DFT results

With rev-vdW-DF2, we obtain for SiH2Cl2 adsorbed on bare Pd(111) (coverage 0.95 per nm², reacted: split into SiCl2 (on Pd) and 2 × H (on Pd), 2 Si-H bonds opened) a min. d(Si–Pd), adsorbate Si to surface Pd of 2.27 Å.